{"formula": "monoclinic Ag1 Ga1 O1 S1 (001) surface", "sg": "P21/c", "case": "slab thickness = 8.7 Å", "xc": "HSE06", "calculated band gap E_g [eV]": 2.9}
{"formula": "tetragonal ordered In0.625Ga0.375Te", "sg": "I4/mmm", "case": "neutral gallium vacancy defect (site 2 of 2), 32-atom supercell, elemental reference states", "xc": "HSE06", "remark": "doubtful: it includes the strain energy of another functional's geometry", "E_f [eV]": 0.1}